## tetragonal C2Cr2N3Ti3 (No. 107), at 12 GPa
vdW-DF2 results
magnetic moment: 0.43 μB per atom

## rhombohedral ClHLi2 (No. 166), +2% biaxial strain in the (0001) plane
DFT-PBEsol results
volume: 13.2 Å³ per atom

## hexagonal samarium cobalt boride (SmCo3B2) (No. 191), -3.6% uniaxial strain along [0001], other dimensions held
DFT-PBEsol results
mean distance to the nearest neighbour: 2.145 Å
shortest distance from Sm to its first shell of neighbours: 2.787 Å
longest distance from Sm to its first shell of neighbours: 2.915 Å

## NpCuAsO (P4/nmm)
DFT-HSE06 results
magnetic moment: 0.77 μB per atom

## tetragonal barium lanthanum iron oxide (BaLaFe2O5) (No. 123)
SevenNet-0 (machine-learned potential) results
volume: 14.2 Å³ per atom

## tetragonal lutetium chromium aluminum oxide (Lu2CrAlO6) (No. 123)
DFT-HSE06 results
remark: not the ground state
volume: 10.3 Å³ per atom

## Pt3S2Te2Se2, sheet, +2% biaxial strain in its plane
optB86b-vdW results
ionization energy: 5.46 eV

## MoOBr4 (I4)
B3PW91 results
theoretical band gap: 1.57 eV